- Pt2NiPdGe2Si2 (Pm), 1:1 superlattice: MACE-MPA-0 (machine-learned potential) bulk modulus B 152 GPa
- ZrSSe (P3m1): PBE+D3(BJ) bulk modulus B 38 GPa
- Mg4SiGe (P4/nmm), 2:2 superlattice: PET-MAD-S 1.6 (machine-learned potential) bulk modulus B 58 GPa
- Si3GeSn2 (Cm): GFN1-xTB (tight binding) bulk modulus B 75 GPa